HgCr2S4 [Fd-3m] by PBE+U -> highest phonon frequency as q → 0 including the nonanalytic term 357 cm^-1
platinum diselenide [P-3m1, trigonal] by BLYP (remark: it relaxed far from the starting structure) -> highest phonon frequency as q → 0 including the nonanalytic term 210 cm^-1
YAG (yttrium aluminum garnet) [Ia-3d, cubic] by r2SCANh -> highest phonon frequency as q → 0 including the nonanalytic term 877 cm^-1
zincblende aluminium phosphide [F-43m, cubic] by r2SCAN -> highest phonon frequency as q → 0 including the nonanalytic term 500 cm^-1, LO phonon frequency at Γ 500 cm^-1; vs expt.: zone-centre LO phonon = 501 cm⁻¹ (zincblende)
TiS3 [P21/m] by revPBE -> highest phonon frequency as q → 0 including the nonanalytic term 551 cm^-1
monoclinic zinc tungstate by r2SCAN0 -> highest phonon frequency as q → 0 including the nonanalytic term 951 cm^-1
rutile SnO2 [P42/mnm] by revPBE -> highest phonon frequency as q → 0 including the nonanalytic term 692 cm^-1
hcp zinc by r2SCAN+D3 (remark: the same as without the splitting, since it has no polar mode) -> highest phonon frequency as q → 0 including the nonanalytic term 169 cm^-1
zinc telluride by PBE -> highest phonon frequency as q → 0 including the nonanalytic term 194 cm^-1, LO phonon frequency at Γ 194 cm^-1; vs expt.: zone-centre LO phonon = 26 meV, or 210 cm⁻¹
Td-tungsten telluride by LDA (remark: the same as without the splitting, since it is a metal in LDA) -> highest phonon frequency as q → 0 including the nonanalytic term 239 cm^-1
mcconnellite (cuprous chromite) by r2SCAN+U (remark: with HSE06's ε∞) -> highest phonon frequency as q → 0 including the nonanalytic term 771 cm^-1
rock-salt AgF [Fm-3m] by PBE0 -> highest phonon frequency as q → 0 including the nonanalytic term 293 cm^-1, LO phonon frequency at Γ 293 cm^-1; vs expt.: zone-centre LO phonon = 9.6 THz, or 320 cm⁻¹ (NaCl structure)
rutile zinc difluoride by PBEsol, harmonic, on the crystal relaxed again in that -> highest phonon frequency as q → 0 including the nonanalytic term 504 cm^-1
rocksalt manganese monoxide [Fm-3m, cubic] by revPBE -> highest phonon frequency as q → 0 including the nonanalytic term 427 cm^-1, LO phonon frequency at Γ 427 cm^-1; vs expt.: zone-centre LO phonon = 570 cm⁻¹ (reflectance)
cadmium(II) chloride [R-3m, rhombohedral] by PBEsol -> highest phonon frequency as q → 0 including the nonanalytic term 231 cm^-1
monoclinic perovskite bismuth manganite [C2/c, monoclinic] by rev-vdW-DF2 (remark: the same as without the splitting, since it is a metal in rev-vdW-DF2) -> highest phonon frequency as q → 0 including the nonanalytic term 520 cm^-1
bromellite (beryllia) by r2SCANh -> highest phonon frequency as q → 0 including the nonanalytic term 1126 cm^-1; vs expt.: zone-centre LO phonon = 1095 cm⁻¹ (wurtzite (bromellite), A1)
orthorhombic palladium diselenide [Pbca, orthorhombic] by rVV10 (remark: the same as without the splitting, since it is a metal in rVV10) -> highest phonon frequency as q → 0 including the nonanalytic term 235 cm^-1
KEuGeS4 [P21] by revPBE+D3 (remark: the same as without the splitting, since it is a metal in revPBE+D3) -> highest phonon frequency as q → 0 including the nonanalytic term 406 cm^-1
Ti2InC MAX phase by revPBE+D3 (remark: the same as without the splitting, since it is a metal in revPBE+D3) -> highest phonon frequency as q → 0 including the nonanalytic term 662 cm^-1
barium ferrite [P6_3/mmc, hexagonal] by PBE (remark: the same as without the splitting, since it is a metal in PBE) -> highest phonon frequency as q → 0 including the nonanalytic term 590 cm^-1
normal spinel magnesium aluminum oxide by r2SCANh -> highest phonon frequency as q → 0 including the nonanalytic term 867 cm^-1
Cs2HfF6 [P-3m1] by r2SCAN0 -> highest phonon frequency as q → 0 including the nonanalytic term 595 cm^-1
cubic strontium chloride by PBE -> highest phonon frequency as q → 0 including the nonanalytic term 217 cm^-1, LO phonon frequency at Γ 217 cm^-1; vs expt.: zone-centre LO phonon = 228 cm⁻¹ (fluorite, single crystal, infrared)